[PBE0-D3(BJ)] gas-phase reaction BiH2(NEt2) → BiH2 + NEt2: reactant Bi-N distance to the leaving group = 2.140 Å, summed Wiberg-Mayer bond order to the departing ligand = 0.87, relaxed bond stiffness (inverse compliance) of the bond being cleaved = 212 N/m, total Bader charge of the departing ligand in the reactant complex = -0.45 e, unrelaxed electronic dissociation energy = 188 kJ mol⁻¹
[PBE0-D3(BJ)] gas-phase reaction BiCl2(NMe2) → BiCl2 + NMe2: reactant Bi-N distance to the leaving group = 2.101 Å, summed Wiberg-Mayer bond order to the departing ligand = 0.90, relaxed bond stiffness (inverse compliance) of the bond being cleaved = 233 N/m, total Bader charge of the departing ligand in the reactant complex = -0.41 e, unrelaxed electronic dissociation energy = 210 kJ mol⁻¹
[PBE0-D3(BJ)] gas-phase reaction Bi(NHtBu)3 → Bi(NHtBu)2 + NHtBu: reactant Bi-N distance to the leaving group = 2.138 Å, summed Wiberg-Mayer bond order to the departing ligand = 0.84, relaxed bond stiffness (inverse compliance) of the bond being cleaved = 209 N/m, total Bader charge of the departing ligand in the reactant complex = -0.47 e, unrelaxed electronic dissociation energy = 243 kJ mol⁻¹